DFT results

Formula  Symmetry  Case  Method  Remark  Result  measured
L10 PtFe  P4/mmm, no. 123  -  PBEsol  -  ρ_calc 15.45 g/cm^3; avg. NN distance rNN 2.664 Å; length of lattice vector a 2.688 Å; lattice parameter c 3.734 Å; shortest Pt–X distance (X any atom) 2.664 Å  a = 2.719, c = 3.722 Å (ordered PtFe, small tetragonal cell); PtFe (tetraferroplatinum, tetragonal, P4/mmm): density = 15.16 g/cm³
MnO2  P42nm  +1% uniaxial strain along [110]  r2SCAN  -  mean transverse strain ε_trans -0.152 %  -
Sn3SiGe4  Cm  -  PBE  -  minimum first-shell distance around Sn 2.607 Å; maximum first-shell Sn–neighbour separation r_max 2.807 Å  -
BiAgCl4  C2/m, no. 12  -  PBE+D3(BJ)  -  average electron effective mass 0.76 m₀  -
B2 AlIr  Pm-3m, no. 221  -  r²SCAN+rVV10  doubtful  electronic density of states near the Fermi level (within about 0.2 eV) 0.229 states/eV per atom  -
VTaS2  R-3m, no. 166  -  PBE  doubtful  net magnetization 0.16 Bohr magnetons per atom  -
SnS2  -  sheet, +0.75% biaxial strain in its plane  PBE+D3(BJ)  -  VBM depth below vacuum 6.80 eV  -
CuAu-I ordered GaInAs2  -  -  PBE  -  length of lattice vector a 4.219 Å; lattice parameter c 5.986 Å; ρ_calc 5.211 g/cm^3; avg. NN distance rNN 2.557 Å; minimum first-shell distance around In 2.650 Å; maximum first-shell In–neighbour separation r_max 2.650 Å  -